Relaxed structures from a DFT study of the reaction Si-Si + HCl → Si-Cl + H-Si of one molecule with one Si-Si bond in amorphous SiOₓ with x = 1.5 (modelled as Si44O66)

They can include metastable forms, forms that only their symmetry keeps from distorting, and reference structures, such as a clean host or a free molecule. Many lattices were held, and may come from another functional. Learned potentials proposed many of the starting structures, and made any amorphous part.

A cell of the film with the gas or its products, at a minimum along the reaction's path (1 Cl, 1 H, 66 O and 44 Si atoms), relaxed in r2SCAN+rVV10:
112
Lattice="12.1691 0.0529 -0.1121 0.053 12.0625 -0.1557 -0.1116 -0.1557 11.8774" pbc="T T T"
Si 7.704 4.642 -0.107
O 2.289 6.108 0.066
O 0.737 0.726 0.183
O 2.83 11.179 0.319
O 3.144 1.689 0.658
O 5.56 7.379 0.725
Si 1.872 7.557 0.674
O 0.26 7.715 0.732
O 8.703 11.022 0.788
Si 2.121 0.503 1.028
Si 11.291 6.637 0.976
O 6.896 0.999 1.252
O 7.72 4.923 1.486
O 12.134 5.371 1.587
Si 7.896 11.964 1.813
O 10.184 7.127 2.047
O 2.471 7.702 2.176
Cl 11.662 10.111 2.225
Si 5.501 7.099 2.34
O 1.883 0.495 2.634
O 6.953 10.954 2.644
O 8.952 0.692 2.843
O 2.437 5.164 2.864
Si 7.302 5.669 2.884
Si 3.315 6.562 3.006
O 5.724 8.579 3.049
O 8.344 8.704 3.01
H 11.108 10.985 2.999
Si 0.802 5.162 3.078
Si 9.091 7.259 3.257
O 10.9 2.479 3.43
Si 7.003 9.522 3.395
O 0.514 6.524 3.928
Si 9.869 1.34 3.984
O 6.837 4.498 3.955
Si 12.109 3.392 4.084
Si 1.762 0.89 4.218
O 1.278 2.441 4.369
O 10.78 0.127 4.609
O 3.442 6.884 4.594
O 3.208 0.806 4.95
O 5.067 2.682 4.966
O 7.048 9.882 4.965
O 8.876 1.976 5.075
Si 6.031 3.967 5.269
O 0.858 8.789 5.301
Si 10.126 7.228 5.372
Si 0.289 7.257 5.352
O 5.643 0.098 5.491
O 11.573 3.905 5.526
Si 0.039 -0.053 5.56
Si 4.569 1.296 5.669
O 5.15 5.21 5.83
O 9.696 5.74 5.952
Si 4.235 6.554 5.982
Si 6.388 10.87 6.08
O 5.196 7.827 6.311
O 9.512 8.416 6.321
O 7.088 3.423 6.373
Si 0.612 9.984 6.381
Si 8.406 2.498 6.533
O 1.133 6.469 6.497
Si 10.559 4.542 6.616
O 11.977 0.979 6.758
O 9.562 3.411 7.178
Si 5.17 9.208 7.247
O 1.993 10.322 7.182
O 4.407 1.487 7.286
O 11.683 9.523 7.369
O 9.4 10.832 7.404
O 8.181 1.231 7.499
Si 2.44 6.561 7.481
Si 10.076 9.35 7.541
Si 7.996 11.69 7.571
O 11.416 5.117 7.845
O 3.134 3.589 8.143
O 2.01 1.181 8.216
Si 3.016 9.5 8.16
Si 0.406 1.249 8.339
O 2.408 7.985 8.305
Si 3.372 2.013 8.415
O 12.091 2.752 8.712
Si 2.353 4.806 8.971
Si 0.089 4.283 9.11
O 7.782 8.094 9.138
Si 6.279 8.717 9.228
O 12.078 0.258 9.339
Si 9.366 8.285 9.487
O 3.032 10.179 9.647
O 10.004 6.833 9.787
Si 7.397 11.398 9.815
O 3.837 1.81 9.952
O 5.36 7.634 10.014
O 6.354 10.131 10.045
O 11.548 4.74 10.388
O 6.596 0.673 10.502
Si 12.07 11.76 10.694
O 9.53 9.193 10.838
O 0.639 10.26 10.789
Si 10.325 5.683 10.897
Si 3.345 5.24 11.04
O 6.542 5.448 11.002
Si 2.222 9.991 11.043
O 9.036 4.735 11.117
O 10.526 11.646 11.094
Si 5.299 6.491 11.158
Si 9.178 10.757 11.168
Si 4.084 2.226 11.52
O 7.227 2.94 11.558
O 2.422 8.491 11.571
O 3.834 3.823 11.709
Si 6.315 1.625 11.783

A cell of the film with the gas or its products, at a minimum along the reaction's path (1 Cl, 1 H, 66 O and 44 Si atoms), relaxed in r2SCAN+rVV10:
112
Lattice="12.1691 0.0529 -0.1121 0.053 12.0625 -0.1557 -0.1116 -0.1557 11.8774" pbc="T T T"
Si 7.681 4.63 -0.085
O 2.291 6.025 0.023
O 2.967 11.136 0.227
O 0.697 0.514 0.48
Si 1.894 7.479 0.641
Si 2.313 0.559 0.656
O 5.482 7.329 0.74
O 0.287 7.702 0.69
O 8.552 10.94 0.776
Si 11.271 6.693 0.983
O 6.825 0.973 1.241
O 7.685 4.886 1.51
O 12.066 5.394 1.6
Si 7.799 11.912 1.816
O 2.754 1.137 2.091
O 10.225 7.272 2.077
O 2.451 7.607 2.161
Si 5.46 7.045 2.354
O 6.832 10.925 2.649
O 8.898 0.564 2.855
O 2.374 5.088 2.884
Si 7.312 5.693 2.881
Si 3.272 6.476 3.018
O 8.301 8.723 3.034
Si 0.733 5.121 3.085
O 5.667 8.529 3.058
Si 9.073 7.286 3.246
O 10.657 2.541 3.344
Cl 1.283 11.146 3.279
Si 6.928 9.495 3.402
Si 2.102 0.933 3.551
O 1.062 2.122 3.829
Si 12.026 3.238 3.93
Si 9.711 1.367 3.982
O 0.483 6.479 3.953
O 6.931 4.601 4.053
O 3.265 0.922 4.638
O 3.365 6.841 4.599
O 5.181 2.707 4.816
O 10.661 0.372 4.856
O 8.593 2.02 4.95
O 6.97 9.841 4.975
Si 6.052 4.008 5.283
Si 0.218 7.281 5.336
O 0.699 8.845 5.261
O 5.61 0.085 5.406
Si 10.101 7.111 5.356
Si 4.586 1.334 5.451
O 11.717 3.565 5.508
H 0.972 0.738 5.603
O 5.085 5.192 5.83
O 9.885 5.521 5.763
Si 11.9 0.13 5.89
Si 4.159 6.531 5.991
Si 6.295 10.859 6.053
O 5.109 7.815 6.311
O 9.411 8.161 6.415
Si 0.439 9.99 6.407
Si 8.314 2.462 6.482
O 7.024 3.45 6.465
Si 10.667 4.314 6.514
O 1.044 6.522 6.508
O 4.215 1.535 7.005
O 9.578 3.265 7.059
Si 5.055 9.212 7.221
O 1.847 10.316 7.171
O 11.594 0.89 7.307
O 9.299 10.695 7.27
O 8.132 1.159 7.412
O 11.575 9.378 7.385
Si 2.352 6.577 7.487
Si 9.965 9.221 7.538
Si 7.948 11.624 7.51
O 11.452 4.873 7.794
O 2.909 3.665 7.861
Si 2.901 9.507 8.118
Si 3.307 2.129 8.181
O 1.952 1.251 8.322
O 2.325 7.991 8.31
Si 0.366 1.215 8.678
Si 2.292 4.802 8.921
O 7.658 8.097 9.101
O 12.066 2.684 9.153
Si 0.071 4.237 9.203
Si 6.165 8.737 9.216
O 4.229 2.172 9.508
Si 9.233 8.23 9.493
O 2.937 10.16 9.608
O 0.094 0.088 9.77
O 9.829 6.758 9.763
Si 7.419 11.352 9.774
O 5.284 7.656 10.043
O 6.292 10.159 10.015
O 11.553 4.893 10.41
O 6.72 0.666 10.477
Si 10.257 5.706 10.929
O 9.418 9.072 10.886
Si 12.072 11.573 10.948
Si 3.359 5.18 10.983
O 6.578 5.495 11.012
O 0.643 10.077 11.009
Si 4.14 2.242 11.134
Si 2.26 9.891 11.056
O 9.045 4.665 11.185
Si 5.278 6.476 11.152
Si 9.116 10.648 11.2
O 10.512 11.464 11.253
O 2.795 1.401 11.435
O 7.142 2.947 11.574
O 2.53 8.399 11.575
Si 6.298 1.582 11.74
O 3.868 3.763 11.655

A cell of the film after the reaction (1 Cl, 1 H, 66 O and 44 Si atoms), relaxed in r2SCAN+rVV10:
112
Lattice="12.1691 0.0529 -0.1121 0.053 12.0625 -0.1557 -0.1116 -0.1557 11.8774" pbc="T T T"
Si 7.668 4.563 -0.081
O 0.601 0.634 0.02
O 2.252 6.07 0.022
O 2.768 11.171 0.223
Si 2.145 0.621 0.543
O 5.53 7.313 0.711
Si 1.876 7.519 0.66
O 0.269 7.71 0.737
O 8.784 11.116 0.722
Si 11.311 6.633 1.001
O 6.852 0.978 1.274
O 7.59 4.775 1.52
O 12.129 5.357 1.63
Si 7.897 11.942 1.783
O 2.32 1.177 2.046
O 10.244 7.194 2.079
O 2.472 7.624 2.167
Si 5.489 7.043 2.33
O 6.965 10.87 2.544
O 8.909 0.647 2.867
O 2.417 5.092 2.9
Si 7.321 5.669 2.862
Si 3.302 6.49 3.015
O 5.722 8.53 3.016
Si 0.782 5.1 3.126
O 8.364 8.682 3.063
Si 9.09 7.218 3.237
O 10.602 2.673 3.401
Si 6.992 9.481 3.367
Si 2.029 0.965 3.62
Cl 1.486 11.094 3.642
Si 9.73 1.422 3.994
Si 12.01 3.26 4.025
O 0.5 6.462 3.985
O 0.917 2.002 4.109
O 7.02 4.656 4.114
O 3.309 1.179 4.545
O 3.405 6.835 4.598
O 10.796 0.418 4.703
O 5.355 2.709 4.789
O 6.976 9.88 4.927
O 8.631 1.942 5.061
O 5.493 0.035 5.339
Si 6.142 4.03 5.321
O 0.533 8.825 5.311
Si 4.635 1.401 5.419
Si 10.04 7.021 5.387
Si 0.169 7.227 5.377
O 11.678 3.702 5.557
O 5.106 5.164 5.853
O 9.717 5.479 5.884
Si 4.178 6.505 5.997
Si 6.229 10.848 6.001
Si 11.423 0.05 6.163
O 5.137 7.783 6.309
O 9.352 8.121 6.389
O 7.098 3.487 6.524
O 1.057 6.52 6.533
Si 0.32 9.976 6.464
Si 8.325 2.421 6.577
Si 10.603 4.325 6.6
O 0.4 1.045 6.826
O 4.375 1.653 6.999
H 10.339 0.236 7.126
O 9.629 3.165 7.159
Si 5.051 9.184 7.206
O 1.766 10.271 7.178
O 9.043 10.536 7.38
O 8.034 1.134 7.506
Si 2.371 6.572 7.502
O 11.458 9.364 7.455
Si 9.852 9.13 7.576
Si 7.778 11.593 7.552
O 2.956 3.673 7.906
O 11.395 4.937 7.853
Si 2.88 9.505 8.098
Si 3.543 2.208 8.257
O 2.337 7.983 8.328
Si 0.724 1.235 8.405
O 2.326 1.197 8.577
Si 2.307 4.81 8.95
O 0.073 2.595 8.974
Si 0.09 4.204 9.165
O 7.617 7.966 9.19
Si 6.133 8.642 9.223
O 0.069 0.042 9.272
Si 9.201 8.145 9.54
O 4.439 2.372 9.594
O 2.973 10.168 9.588
O 9.875 6.709 9.835
Si 7.263 11.282 9.802
O 5.217 7.541 9.985
O 6.215 10.033 10.077
O 11.51 4.674 10.418
O 6.534 0.56 10.547
Si 12.031 11.62 10.505
O 0.591 10.121 10.737
O 10.458 11.499 10.749
O 9.38 9.068 10.884
Si 3.326 5.18 11.035
O 6.542 5.397 11.005
Si 10.303 5.613 10.96
Si 2.189 9.924 10.989
Si 5.267 6.413 11.149
Si 9.104 10.672 11.073
Si 4.191 2.314 11.218
O 9.042 4.657 11.259
O 2.886 1.405 11.449
O 7.233 2.862 11.51
O 2.45 8.457 11.576
Si 6.3 1.572 11.783
O 3.804 3.792 11.783

A cell of the film with the gas or its products, at a minimum along the reaction's path (1 Cl, 1 H, 66 O and 44 Si atoms), relaxed in r2SCAN+rVV10:
112
Lattice="12.0841 -0.2065 0.1246 -0.2069 12.0452 -0.0414 0.1246 -0.0413 11.9298" pbc="T T T"
O 9.63 7.296 0.122
Si 9.521 11.419 0.181
O 4.937 4.778 0.27
Si 6.705 8.343 0.255
O 9.54 9.847 0.512
Si 4.242 3.369 0.646
O 10.792 3.361 0.683
Si 3.248 8.361 0.79
O 2.69 3.648 0.995
Si 8.894 8.448 1.014
Si 0.643 7.107 1.263
O 0.878 5.519 1.434
O 9.314 0.232 1.505
O 1.955 7.956 1.684
Si 5.216 8.684 1.906
O 5.037 2.847 1.961
Si 1.673 4.263 2.094
Si 11.041 2.886 2.242
O 0.577 3.081 2.388
O 11.525 7.337 2.366
O 5.535 10.195 2.441
Cl 8.722 5.26 2.647
O 9.202 8.417 2.607
Si 9.895 0.943 2.827
O 5.569 7.461 2.93
O 3.564 11.767 3.36
Si 5.544 3.245 3.476
Si 10.448 7.826 3.473
O 5.795 4.878 3.633
Si 5.041 11.129 3.641
O 10.736 -0.179 3.661
O 8.636 1.478 3.714
Si 10.177 4.382 3.845
O 6.31 0.26 3.953
Si 5.193 6.346 4.023
O 3.574 6.229 4.105
O 1.005 11.717 4.115
Si 2.556 4.921 4.157
Si 7.103 1.668 4.268
O 11.481 5.229 4.376
H 9.838 6.881 4.396
Si 2.691 0.193 4.523
O 11.186 8.867 4.488
O 2.68 1.801 4.623
Si 11.826 -0.151 4.854
Si 3.683 3.052 4.937
O 4.864 10.137 4.925
O 9.393 4.023 5.227
Si 0.604 5.236 5.342
O 11.883 1.362 5.406
O 5.788 6.884 5.41
O 2.956 11.643 5.93
Si 10.91 9.3 6.045
O 11.204 10.909 6.032
O 0.338 3.915 6.236
Si 4.222 10.69 6.327
O 0.614 6.47 6.364
O 3.999 3.105 6.548
Si 7.167 2.141 6.611
Si 11.822 2.264 6.737
Si 9.083 3.448 6.724
O 7.831 10.405 6.74
Si 6.251 7.178 6.917
O 7.739 7.826 6.915
O 5.406 11.613 6.955
O 11.976 8.627 7.099
Si 8.769 9.09 7.085
O 10.274 2.418 7.162
O 2.48 8.096 7.221
Si 0.932 7.653 7.396
O 7.795 0.866 7.47
Si 6.904 11.468 7.546
O 6.337 5.745 7.639
Si 5.123 2.814 7.706
O 5.147 8.094 7.698
Si 3.754 8.957 7.748
O 0.606 1.815 7.796
O 9.122 4.618 7.857
O 4.578 1.708 8.789
Si 5.797 4.745 8.795
O 0.767 7.135 8.926
O 6.749 11.066 9.092
O 3.421 9.496 9.239
Si 9.549 9.312 9.299
O 10.866 10.34 9.334
Si 0.672 1.547 9.398
Si 8.666 4.747 9.414
O 7.134 4.257 9.619
O 4.804 5.596 9.769
O 8.756 6.323 9.753
O 2.188 1.867 9.911
Si 3.727 1.41 10.143
Si 7.737 10.441 10.206
Si 11.917 11.258 10.177
O 11.728 2.325 10.291
O 1.196 10.59 10.278
O 9.615 3.891 10.402
Si 12.042 6.472 10.389
Si 9.91 7.279 10.399
Si 2.806 10.411 10.431
O 3.532 11.864 10.421
O 12.058 4.859 10.65
Si 11.085 3.603 11.02
O 8.458 11.656 11.033
O 6.737 9.522 11.092
Si 4.999 6.08 11.306
O 4.394 2.248 11.368
O 6.406 6.878 11.469
O 0.583 7.375 11.605
O 11.148 11.682 11.576
O 3.761 7.034 11.752
O 3.084 9.637 11.816

A cell of the film after the reaction (1 Cl, 1 H, 66 O and 44 Si atoms), relaxed in r2SCAN+rVV10:
112
Lattice="12.0841 -0.2065 0.1246 -0.2069 12.0452 -0.0414 0.1246 -0.0413 11.9298" pbc="T T T"
Si 6.751 8.316 0.146
O 4.818 4.832 0.248
Si 9.517 11.397 0.286
Si 3.355 8.482 0.641
Si 4.13 3.437 0.677
O 10.606 3.802 0.818
O 2.569 3.747 1.019
Si 8.861 8.424 0.983
O 9.281 9.982 1.003
Si 0.812 7.336 1.211
O 9.655 0.516 1.409
O 0.859 5.759 1.556
O 2.186 8.035 1.667
Si 5.275 8.82 1.785
O 4.909 2.931 1.998
Si 1.612 4.434 2.144
O 11.732 7.915 2.124
O 5.588 10.327 2.349
Si 10.864 3.268 2.354
O 0.405 3.378 2.472
O 9.094 7.961 2.517
Si 9.898 1.208 2.844
H 10.512 5.971 2.822
O 5.393 7.589 2.852
Si 10.515 7.418 3.065
O 3.498 11.775 3.254
O 8.464 1.532 3.522
Si 5.469 3.38 3.474
O 5.65 5.024 3.525
Si 5.005 11.219 3.552
O 10.728 0.191 3.805
O 6.162 0.419 3.949
Si 5.084 6.488 3.977
O 0.966 11.788 4.037
Si 7.021 1.802 4.221
Si 10.116 4.528 4.233
Si 2.524 4.971 4.216
O 3.485 6.326 4.232
Si 2.662 0.233 4.442
Cl 8.402 5.666 4.394
O 2.683 1.841 4.561
O 10.781 7.913 4.559
O 4.872 10.201 4.819
O 11.395 5.308 4.885
Si 11.593 11.736 4.86
Si 3.667 3.089 4.953
O 5.797 7.048 5.303
O 9.756 3.397 5.354
Si 0.649 5.023 5.538
O 11.163 10.321 5.491
O 2.952 11.67 5.839
Si 10.755 8.809 5.899
O 11.923 0.747 6.102
O 0.396 3.513 6.051
Si 4.202 10.691 6.227
Si 7.18 2.118 6.6
O 4.007 3.065 6.558
O 7.731 10.229 6.674
O 0.875 6.001 6.792
Si 9.2 3.254 6.884
Si 6.178 7.145 6.858
Si 11.869 2.068 7.005
O 11.859 8.2 6.962
O 5.367 11.553 6.973
O 7.688 7.689 7.056
O 2.434 8.118 7.064
Si 8.71 8.962 7.071
O 7.851 0.72 7.189
O 6.153 5.642 7.433
Si 0.989 7.479 7.404
O 10.356 2.303 7.548
Si 6.902 11.384 7.456
O 5.083 8.055 7.649
Si 3.715 8.95 7.62
Si 5.112 2.772 7.737
O 9.208 4.615 7.795
O 0.725 2.097 8.17
Si 5.804 4.736 8.732
O 4.454 1.766 8.844
O 0.97 7.235 8.999
O 10.903 10.503 9.034
O 3.422 9.536 9.101
O 6.865 11.166 9.051
Si 9.624 9.43 9.186
Si 8.75 4.859 9.344
O 7.202 4.423 9.53
Si 0.639 1.652 9.718
O 4.825 5.598 9.709
O 8.919 6.435 9.661
O 1.202 10.632 10.038
Si 11.892 11.266 10.095
Si 3.699 1.436 10.242
Si 7.803 10.478 10.17
O 2.147 1.878 10.271
Si 0.093 6.766 10.269
Si 10.068 7.422 10.288
Si 2.795 10.447 10.281
O 9.648 3.991 10.37
O 3.553 11.875 10.379
O 11.708 2.362 10.721
O 12.088 4.95 10.694
O 6.803 9.433 10.913
Si 11.05 3.772 11.148
Si 4.997 6.098 11.239
O 8.426 11.62 11.16
O 6.437 6.825 11.443
O 4.393 2.264 11.457
O 0.795 7.476 11.546
O 11.103 11.27 11.524
O 3.822 7.15 11.601
O 3.009 9.693 11.678
O 9.923 7.478 11.934

A cell of the film with the gas or its products, at a minimum along the reaction's path (1 Cl, 1 H, 66 O and 44 Si atoms), relaxed in r2SCAN+rVV10:
112
Lattice="12.1691 0.0529 -0.1121 0.053 12.0625 -0.1557 -0.1116 -0.1557 11.8774" pbc="T T T"
Si 7.706 4.62 -0.126
O 2.267 6.083 0.012
O 0.765 0.736 0.079
O 2.825 11.155 0.235
O 3.18 1.658 0.609
Si 1.86 7.532 0.634
O 5.503 7.361 0.705
O 0.25 7.705 0.729
O 8.686 10.926 0.739
Si 2.132 0.485 0.944
Si 11.289 6.611 0.936
O 6.876 0.911 1.163
O 7.77 4.913 1.459
O 12.13 5.33 1.522
Si 7.892 11.903 1.745
O 10.192 7.101 2.022
O 2.476 7.667 2.133
Si 5.487 7.066 2.315
O 1.849 0.446 2.544
O 6.959 10.919 2.617
O 8.967 0.658 2.714
O 2.439 5.125 2.804
Si 7.291 5.631 2.844
Si 0.803 5.096 3.007
Si 3.307 6.525 2.973
O 5.72 8.544 3.023
O 8.341 8.661 2.958
Si 9.082 7.217 3.219
O 10.937 2.384 3.36
Si 7.005 9.482 3.357
Si 9.901 1.229 3.881
O 6.798 4.426 3.861
O 0.499 6.441 3.88
Si 12.125 3.317 4.008
Si 1.749 0.819 4.14
O 1.301 2.38 4.327
O 10.787 0.015 4.512
O 3.419 6.844 4.564
O 3.194 0.68 4.863
O 5.003 2.588 4.856
O 7.064 9.821 4.93
O 8.899 1.855 4.973
Si 5.982 3.86 5.153
O 0.808 8.73 5.183
Si 0.274 7.187 5.293
Si 10.114 7.168 5.33
Si 0.079 11.934 5.312
O 11.569 3.877 5.43
O 5.631 0.023 5.46
Si 4.536 1.207 5.594
O 5.111 5.109 5.721
O 9.645 5.674 5.894
Si 4.232 6.471 5.935
Si 6.385 10.796 6.046
O 7.06 3.263 6.204
O 5.213 7.728 6.282
O 9.507 8.331 6.311
Si 0.621 9.918 6.286
Si 8.401 2.387 6.409
Si 10.54 4.469 6.528
O 1.125 6.439 6.453
O 11.977 0.913 6.67
O 9.536 3.332 7.05
H 7.854 5.622 7.122
O 2.018 10.216 7.071
O 4.35 1.43 7.204
Si 5.183 9.12 7.206
O 11.706 9.457 7.286
O 9.423 10.775 7.325
O 8.19 1.152 7.415
Si 2.437 6.495 7.434
Si 10.102 9.3 7.491
Si 8.013 11.617 7.512
O 11.373 5.056 7.767
O 3.086 3.52 8.096
Si 3.02 9.425 8.095
O 1.976 1.103 8.198
Cl 7.216 5.463 8.228
Si 0.369 1.191 8.262
O 2.421 7.91 8.272
Si 3.339 1.945 8.358
O 12.059 2.702 8.62
Si 2.318 4.746 8.919
Si 0.051 4.231 9.039
O 7.83 8.252 9.188
Si 6.281 8.732 9.218
O 11.998 0.216 9.263
Si 9.429 8.305 9.47
O 2.994 10.132 9.568
O 10.013 6.827 9.748
Si 7.411 11.369 9.758
O 3.841 1.749 9.886
O 5.399 7.634 10.019
O 6.278 10.179 9.988
O 11.514 4.697 10.316
O 6.675 0.693 10.408
Si 12.051 11.759 10.635
O 0.612 10.253 10.739
Si 10.319 5.663 10.847
O 9.674 9.2 10.814
Si 3.32 5.213 10.978
O 6.494 5.405 11.035
Si 2.197 9.962 10.973
O 9.016 4.739 11.068
Si 5.272 6.475 11.137
Si 9.202 10.733 11.132
O 10.523 11.674 11.117
Si 4.101 2.193 11.444
O 2.39 8.468 11.521
O 7.25 2.914 11.564
O 3.828 3.788 11.624
Si 6.337 1.593 11.714

A cell of the film with the gas or its products, at a minimum along the reaction's path (1 Cl, 1 H, 66 O and 44 Si atoms), relaxed in r2SCAN+rVV10:
112
Lattice="12.1691 0.0529 -0.1121 0.053 12.0625 -0.1557 -0.1116 -0.1557 11.8774" pbc="T T T"
Si 7.773 4.659 -0.066
O 2.309 6.096 -0.014
O 0.785 0.733 0.068
O 2.859 11.17 0.226
O 3.189 1.68 0.597
Si 1.896 7.541 0.61
O 5.384 7.519 0.707
O 0.283 7.717 0.689
O 8.687 10.951 0.719
Si 2.154 0.496 0.934
Si 11.312 6.637 0.917
O 6.88 0.936 1.156
O 7.984 4.892 1.522
O 12.152 5.362 1.517
Si 7.898 11.925 1.731
O 10.226 7.154 2.001
O 2.499 7.675 2.115
Si 5.508 7.103 2.285
O 1.87 0.451 2.534
O 6.963 10.942 2.604
O 8.975 0.677 2.705
O 2.46 5.144 2.806
Si 7.357 5.678 2.809
Si 0.822 5.133 3.005
Si 3.333 6.543 2.966
O 8.395 8.727 2.951
O 5.777 8.539 3.064
Si 9.125 7.278 3.208
O 10.954 2.424 3.321
Si 7.043 9.514 3.36
O 6.818 4.487 3.832
Si 9.913 1.279 3.851
O 0.528 6.484 3.872
Si 12.139 3.349 3.992
Si 1.763 0.848 4.123
O 1.317 2.409 4.285
O 10.789 0.078 4.518
O 3.436 6.875 4.556
O 3.214 0.733 4.844
O 5.062 2.616 4.841
O 8.904 1.953 4.92
O 7.107 9.871 4.929
Si 6.004 3.919 5.108
O 0.842 8.774 5.184
Si 0.302 7.232 5.285
Si 10.149 7.203 5.315
Si 0.087 11.976 5.31
O 5.644 0.053 5.449
O 11.591 3.863 5.433
Si 4.557 1.244 5.58
O 5.129 5.139 5.718
O 9.714 5.704 5.857
Si 4.246 6.505 5.927
Si 6.399 10.829 6.038
O 7.09 3.361 6.207
O 5.241 7.747 6.276
O 9.529 8.373 6.279
Si 0.633 9.958 6.289
Si 8.441 2.445 6.375
O 1.147 6.472 6.444
Si 10.576 4.504 6.519
O 11.984 0.95 6.669
O 9.555 3.378 7.054
O 2.028 10.253 7.081
O 4.371 1.478 7.187
Si 5.2 9.146 7.189
O 11.713 9.496 7.285
O 9.429 10.81 7.311
O 8.193 1.198 7.352
Si 2.455 6.523 7.428
Si 10.107 9.331 7.473
Si 8.027 11.665 7.492
H 6.425 3.778 7.679
O 11.414 5.071 7.763
O 3.01 3.516 8.042
Si 3.042 9.453 8.084
O 1.998 1.072 8.178
Si 0.394 1.206 8.261
Si 3.333 1.963 8.337
O 2.442 7.94 8.265
O -0.051 2.671 8.743
Cl 6.074 4.253 8.845
Si 2.349 4.771 8.908
Si 0.09 4.256 9.042
O 7.818 8.1 9.083
Si 6.317 8.723 9.181
O 11.998 0.237 9.257
Si 9.404 8.278 9.422
O 3.057 10.152 9.561
O 10.045 6.827 9.717
Si 7.459 11.422 9.741
O 3.819 1.781 9.872
O 5.417 7.656 10.003
O 6.396 10.165 9.955
O 11.543 4.707 10.318
O 6.7 0.73 10.406
Si 12.083 11.752 10.619
O 0.666 10.259 10.698
Si 10.339 5.671 10.83
O 9.575 9.181 10.773
O 9.035 4.735 11.018
Si 3.376 5.229 10.962
Si 2.246 9.976 10.958
Si 9.209 10.737 11.116
O 10.569 11.615 11.121
Si 5.291 6.549 11.174
O 6.587 5.577 11.276
Si 4.108 2.213 11.427
O 2.432 8.481 11.504
O 7.219 2.977 11.621
O 3.863 3.809 11.628
Si 6.341 1.628 11.712

A cell of the film after the reaction (1 Cl, 1 H, 66 O and 44 Si atoms), relaxed in r2SCAN+rVV10:
112
Lattice="12.1691 0.0529 -0.1121 0.053 12.0625 -0.1557 -0.1116 -0.1557 11.8774" pbc="T T T"
Si 6.432 1.735 -0.037
Si 7.697 4.628 0.085
O 2.341 6.07 0.095
O 0.765 0.653 0.178
O 2.9 11.156 0.296
O 0.299 7.716 0.607
O 5.296 7.388 0.719
Si 1.905 7.53 0.664
O 8.5 10.835 0.735
O 3.135 1.66 0.793
Si 11.339 6.665 0.928
Si 2.131 0.427 1.054
O 6.879 0.938 1.3
O 12.131 5.409 1.622
O 7.738 4.869 1.706
Si 7.855 11.853 1.806
O 10.265 7.284 1.957
O 2.349 7.682 2.222
Si 5.335 7.073 2.314
O 1.823 0.281 2.642
O 9.044 0.509 2.706
O 6.889 10.936 2.716
O 2.414 5.13 2.896
Si 6.739 5.319 2.905
O 8.359 8.753 2.922
O 5.76 8.488 3.035
Si 0.778 5.104 3.11
Si 3.213 6.567 3.069
Si 9.882 8.261 3.202
H 10.775 9.456 3.156
O 11.011 2.268 3.354
Si 7.001 9.467 3.398
O 6.025 4.012 3.595
Si 9.895 1.19 3.881
O 0.524 6.434 4.023
Si 1.656 0.709 4.216
Si -0.005 3.176 4.155
O 1.372 2.318 4.289
Cl 7.619 6.171 4.549
O 10.664 0.005 4.697
O 3.349 6.86 4.664
O 8.832 1.958 4.817
O 7.055 9.772 4.98
O 3.006 0.391 5.067
O 4.607 2.424 5.141
Si 5.625 3.676 5.152
Si 10.292 7.316 5.314
Si 12.162 11.948 5.311
Si 0.392 7.241 5.426
O 1.062 8.732 5.355
O 5.572 11.986 5.424
O 11.622 3.626 5.525
O 10.039 5.728 5.644
Si 4.317 0.98 5.808
O 4.933 4.999 5.791
O 6.89 3.204 6.05
Si 4.162 6.42 6.016
Si 6.367 10.723 6.113
Si 8.304 2.446 6.261
O 5.2 7.626 6.364
O 9.512 8.292 6.379
Si 0.661 9.915 6.412
Si 10.58 4.451 6.458
O 1.116 6.379 6.595
O 11.949 0.816 6.825
O 9.348 3.501 6.886
Si 5.164 9.046 7.241
O 8.206 1.171 7.253
O 1.992 10.26 7.285
O 4.154 1.131 7.427
O 11.695 9.429 7.352
O 9.403 10.753 7.379
Si 8.021 11.662 7.505
Si 2.429 6.438 7.57
Si 10.087 9.276 7.553
O 11.321 4.959 7.793
O 3.022 3.365 8.216
Si 3.04 9.387 8.186
O 2.425 7.874 8.384
Si 0.223 1.096 8.451
O 1.823 1.005 8.565
Si 3.221 1.794 8.572
O 11.887 2.62 8.729
Si 2.262 4.625 9.008
Si -0.034 4.145 9.086
O 7.782 8.028 9.083
Si 6.298 8.679 9.213
O 11.758 0.148 9.435
Si 9.353 8.194 9.479
O 3.142 10.091 9.657
O 9.94 6.719 9.779
Si 7.48 11.416 9.778
O 6.429 10.136 9.948
O 3.803 1.667 10.073
O 5.407 7.613 10.052
O 11.464 4.643 10.37
O 6.701 0.676 10.543
O 0.726 10.21 10.755
Si 12.041 11.639 10.775
Si 10.3 5.625 10.931
O 9.488 9.068 10.852
Si 3.332 5.142 11.033
Si 2.306 9.946 11.038
O 6.559 5.482 11.228
Si 5.257 6.459 11.169
Si 9.17 10.633 11.201
O 9.028 4.704 11.312
O 10.585 11.398 11.402
Si 4.077 2.147 11.614
O 2.512 8.459 11.603
O 7.173 2.947 11.708
O 3.855 3.756 11.747
